First-principles data

homogeneous gas-phase protolytic reaction between ZrF4 and HCl producing ZrClF3 and HF / transition-state theory with Eckart tunneling on ωB97M-V//ωB97X-D3(BJ) (remark: this method missed its lab check on rates) / log10 of the reaction efficiency k/k_coll at 100 °C in the high-pressure limit: -5.6 / log10 of the reaction efficiency k/k_coll at 200 °C in the high-pressure limit: -5.1 / log10 of the reaction efficiency k/k_coll at 300 °C in the high-pressure limit: -4.8 / log10 of the reaction efficiency k/k_coll at 400 °C in the high-pressure limit: -4.6
gas-phase reaction Hf(CH3)2Cp2 + B(OH)(OSiH3)2 → Hf(OB(OSiH3)2)(CH3)2Cp + CpH, second reactant: a molecular model of boron's hydroxyl; surface modeled: silica / transition-state theory with Eckart tunneling on ωB97M-V//ωB97X-D3(BJ) (remark: not checked against measurements; part of the path wasn't followed, so the barrier may be higher) / log10 of the reaction efficiency k/k_coll at 100 °C in the high-pressure limit: -17.6 / log10 of the reaction efficiency k/k_coll at 200 °C in the high-pressure limit: -15.4 / log10 of the reaction efficiency k/k_coll at 300 °C in the high-pressure limit: -14.0 / log10 of the reaction efficiency k/k_coll at 400 °C in the high-pressure limit: -12.9
methylated amorphous SiO2 (a model of SiOCH), with 2.8 Si-CH3 and 1.4 OH per nm², reaction O-H* + Zr(NMe2)4 → O-Zr(NMe2)3* + HNMe2 (Zr(NMe2)4 = tetrakis(dimethylamido)zirconium), 1.45 nm² cell, gas at 10 Pa / transition-state theory on optB88-vdW//r2SCAN+rVV10 (remark: r2SCAN+rVV10 missed its lab check on sticking probabilities; an upper limit; no saddle was found; one patch of a glass that a learned potential made; the slab may have a lower form) / log10 of the reactive sticking probability at 250 °C: 0.0
clean W(110), reaction MeSO3H → O3SMe* + H* (by O-H scission; MeSO3H = methanesulfonic acid), A = 1.13 nm², P = 10 Pa / transition-state theory on optB88-vdW//r2SCAN+rVV10 (remark: r2SCAN+rVV10 missed its lab check on sticking probabilities; a lower, reacted state exists; an upper limit; no saddle was found) / log10 of the reactive sticking probability at 250 °C: 0.0
amorphous Si3N4 surface with 4.3 NH2 nm⁻² and 4.3 NH nm⁻², reaction [C2H3O2]* + Ru(PhEt)(Et-chd) → [C2H3O2]Ru(PhEt)* + Et-chd (Ru(PhEt)(Et-chd) = (1-ethyl-1,4-cyclohexadiene)(ethylbenzene)ruthenium) at a full inhibitor layer of acetic acid (bound by AcOH + NH2* → C2H3O2* + NH3; 4.3 per nm²), A = 1.16 nm², P = 10 Pa / transition-state theory on ωB97M-V//r2SCAN+rVV10 (remark: not checked against measurements; from a constrained structure, not a true saddle; its edge-sharing tetrahedra may be unusually reactive; one patch of a glass that a learned potential made; the products lie above the transition state; the slab has a lower form; with estimated vibrations) / log10 of the reactive sticking probability at 250 °C: -19.5
gas-phase reaction Ti(N(CH3)2)4 + Si(OH)(NH2)3 → Ti(OSi(NH2)3)(N(CH3)2)3 + HN(CH3)2, second reactant: a molecular model of a silanol on nitride; surface modeled: silicon nitride / transition-state theory with Eckart tunneling on ωB97M-V//ωB97X-D3(BJ) (remark: not checked against measurements; overstated, as the saddle lies below the reactants) / log10 of the reaction efficiency k/k_coll at 100 °C in the high-pressure limit: -5.2 / log10 of the reaction efficiency k/k_coll at 200 °C in the high-pressure limit: -5.7 / log10 of the reaction efficiency k/k_coll at 300 °C in the high-pressure limit: -6.0 / log10 of the reaction efficiency k/k_coll at 400 °C in the high-pressure limit: -6.2
the gas-phase oxidative addition Pt(CH3)2(CO)2 + NH3 → PtH(CH3)2(NH2)(CO)2 / transition-state theory with Eckart tunneling on ωB97M-V//ωB97X-D3(BJ) (remark: this method missed its lab check on rates; may be far slower at low pressure) / log10 of the reaction efficiency k/k_coll at 100 °C in the high-pressure limit: -43.2 / log10 of the reaction efficiency k/k_coll at 200 °C in the high-pressure limit: -35.1 / log10 of the reaction efficiency k/k_coll at 300 °C in the high-pressure limit: -29.7 / log10 of the reaction efficiency k/k_coll at 400 °C in the high-pressure limit: -25.9
O-MoO2Cl*-bearing amorphous HfO2 surface with 6.7 OH per nm², made by O-H* + MoO2Cl2 → O-MoO2Cl* + HCl, reaction MoO2Cl* + H2 → MoHO2* + HCl, A = 1.19 nm², P = 10 Pa / transition-state theory on r2SCAN+rVV10 (remark: not checked against measurements; no saddle was found; one patch of a glass that a learned potential made) / log10 of the reactive sticking probability at 250 °C: -15.2
bimolecular gas-phase addition step NH3 + MoOF4 → Mo(NH2)(OH)F4 / transition-state theory with Eckart tunneling on ωB97M-V//ωB97X-D3(BJ) (ωB97X-V for some structures) (remark: not checked against measurements; may be far slower at low pressure) / log10 of the reaction efficiency k/k_coll at 100 °C in the high-pressure limit: -24.9 / log10 of the reaction efficiency k/k_coll at 200 °C in the high-pressure limit: -20.6 / log10 of the reaction efficiency k/k_coll at 300 °C in the high-pressure limit: -17.7 / log10 of the reaction efficiency k/k_coll at 400 °C in the high-pressure limit: -15.7
silylation channel of the gas-phase Rh(CH2CHCH2)3 + SiH2Cl2 reaction leading to Rh(CH2CHCH2)2(SiHCl2) + CH3CHCH2 / transition-state theory with Eckart tunneling on ωB97M-V//ωB97X-D3(BJ) (remark: not checked against measurements) / log10 of the reaction efficiency k/k_coll at 100 °C in the high-pressure limit: -10.0 / log10 of the reaction efficiency k/k_coll at 200 °C in the high-pressure limit: -9.1 / log10 of the reaction efficiency k/k_coll at 300 °C in the high-pressure limit: -8.5 / log10 of the reaction efficiency k/k_coll at 400 °C in the high-pressure limit: -8.1
the gas-phase reaction Mo(N(CH3)2)4 + SiH3NHSiH3 → Mo(N(SiH3)2)(N(CH3)2)3 + HN(CH3)2, second reactant: a molecular model of an imide bridge; surface modeled: silicon nitride / transition-state theory with Eckart tunneling on ωB97M-V//ωB97X-D3(BJ) (remark: not checked against measurements) / log10 of the reaction efficiency k/k_coll at 100 °C in the high-pressure limit: -12.7 / log10 of the reaction efficiency k/k_coll at 200 °C in the high-pressure limit: -11.5 / log10 of the reaction efficiency k/k_coll at 300 °C in the high-pressure limit: -10.6 / log10 of the reaction efficiency k/k_coll at 400 °C in the high-pressure limit: -9.9
homogeneous gas-phase protolytic reaction between WF6 and HCl producing WClF5 and HF / transition-state theory with Eckart tunneling on ωB97M-V//ωB97X-D3(BJ) (remark: this method missed its lab check on rates; part of the path wasn't followed, so the barrier may be higher) / log10 of the reaction efficiency k/k_coll at 100 °C in the high-pressure limit: -18.6 / log10 of the reaction efficiency k/k_coll at 200 °C in the high-pressure limit: -15.4 / log10 of the reaction efficiency k/k_coll at 300 °C in the high-pressure limit: -13.3 / log10 of the reaction efficiency k/k_coll at 400 °C in the high-pressure limit: -11.8
amorphous TiO2 film surface with an areal OH density of 4.1/nm², reaction [C4H9S]* + MoO2Cl2 → Cl* + [C4H9S]MoO2Cl at a full inhibitor layer of butanethiol (bound by BuSH + OH* → C4H9S* + H2O; 2.7 per nm²), less one molecule per cell,, A = 1.46 nm², P = 10 Pa / transition-state theory on r2SCAN+rVV10 (remark: not checked against measurements; no saddle was found; one patch of a glass that a learned potential made; the products lie above the transition state; with estimated vibrations) / log10 of the reactive sticking probability at 400 °C: 0.0
bimolecular gas-phase addition step N2H4 + WOF4 → W(NH2NH)(OH)F4 / transition-state theory with Eckart tunneling on ωB97M-V//ωB97X-D3(BJ) (remark: not checked against measurements; may be far slower at low pressure) / log10 of the reaction efficiency k/k_coll at 100 °C in the high-pressure limit: -11.5 / log10 of the reaction efficiency k/k_coll at 200 °C in the high-pressure limit: -10.5 / log10 of the reaction efficiency k/k_coll at 300 °C in the high-pressure limit: -9.7 / log10 of the reaction efficiency k/k_coll at 400 °C in the high-pressure limit: -9.1
homogeneous gas reaction NbBr5 + CH3 → NbBr4 + CH3Br (abstraction route) / transition-state theory with Eckart tunneling on ωB97M-V//ωB97X-D3(BJ) (remark: not checked against measurements) / log10 of the reaction efficiency k/k_coll at 100 °C in the high-pressure limit: -5.0 / log10 of the reaction efficiency k/k_coll at 200 °C in the high-pressure limit: -4.6 / log10 of the reaction efficiency k/k_coll at 300 °C in the high-pressure limit: -4.4 / log10 of the reaction efficiency k/k_coll at 400 °C in the high-pressure limit: -4.2
clean (100)-oriented TiN surface, reaction Mo(PhEt)2 → C16H19Mo* + H* (by C-H scission, on the surface's metal atoms; Mo(PhEt)2 = bis(ethylbenzene)molybdenum) at a full inhibitor layer of butylphosphonic acid (bound by BuPO3H2 → PC4H10O3* + ½ H2; 5.6 per nm²), less one molecule per cell,, A = 1.78 nm², P = 10 Pa / transition-state theory on optB88-vdW//r2SCAN+rVV10 (remark: not checked against measurements; from a constrained structure, not a true saddle; with estimated vibrations) / log10 of the reactive sticking probability at 250 °C: -29.7